[AM05] LiHg3, (0001) film, about 7 Å thick, with Cu for the outermost Hg: WF = 3.4 eV
[GGA-PBE] ZrSi2 [Fddd], (110) surface, 6.6 Å film: WF = 3.9 eV [lab value: ZrSi2 (Cmcm): work function = 3.95 eV]
[GGA-PBE] ε-Ti2N [P42/mnm], (100) surface, 7.4 Å film: WF = 3.0 eV
[r²SCAN] tellurium (Te) [#221], (001) face, 6.4-Å-thick slab: WF = 4.7 eV [lab value: Te (P3121): work function = 4.7 eV (contact potential)]
[GGA-PBE] In₂GaTe₃ [#71], (100) face, 4.3-Å-thick slab: WF = 4.7 eV
[GGA-PBE] Al2SeS, Br substituting for Se in a sheet, 1 in 9 (remark: doubtful): WF = 4.0 eV
[GGA-PBEsol] L10 AuAg, (110) face, 6.2-Å-thick slab: WF = 4.6 eV
[revPBE+D3(BJ)] rocksalt indium nitride [#225], (001) face, 7.0-Å-thick slab: WF = 4.1 eV
[LDA] PdTa₂S₅Se [#8], 2D sheet, number of layers: 1 (remark: doubtful): WF = 5.6 eV
[AM05] PtCuAl₂ [#4], (001) face, 9.6-Å-thick slab: WF = 4.3 eV
[GGA-PBE] WMo4 [C2/m], (100) surface, 12.9 Å film: WF = 4.2 eV
[GGA-PBEsol] niggliite (PtSn), (10-10) face, 10.7-Å-thick slab: WF = 4.4 eV
[GGA-PBEsol] pyrite platinum diphosphide, (001) face, 8.5-Å-thick slab: WF = 5.3 eV
[GGA-PBEsol] CuNi3 [Pm-3m], (111) surface, 10.1 Å film: WF = 5.2 eV
[r2SCAN+rVV10] nickel monoboride (NiB) [#63], (001) face, 7.5-Å-thick slab: WF = 5.2 eV
[rSCAN] BeTiB [#187], (11-20) face, 9.8-Å-thick slab: WF = 4.4 eV
[GGA-PBEsol] GeBi₂Te₄, neutral point defect V_Ge in a sheet, 28-atom simulation cell, biaxially strained in-plane by +1% (remark: doubtful): WF = 5.3 eV
[GGA-PBEsol] CsCl-type ruthenium aluminide, (110) face, 6.3-Å-thick slab: WF = 4.8 eV
[PW91] lithium tantalate (LiTaO₃) [#63], (010) face, 11.3-Å-thick slab: WF = 5.4 eV
[GGA-PBE] HfNi₂Si₂ [#139], (100) face, 3.8-Å-thick slab: WF = 4.4 eV
[r²SCAN] VCo2Sn [Fm-3m], (110) surface, 4.3 Å film (remark: doubtful): WF = 4.4 eV
[r²SCAN] MoSTe, point defect Br_Te in a sheet, 1 in every 12 substituted (remark: doubtful): WF = 4.9 eV
[GGA-PBEsol] PbSnTe2, (110) film, about 10 Å thick ({100} on the underlying cubic axes), with Pt for the outermost Sn: WF = 4.7 eV
[r²SCAN] HfMoCN [#156], (11-20) face, 8.9-Å-thick slab: WF = 4.1 eV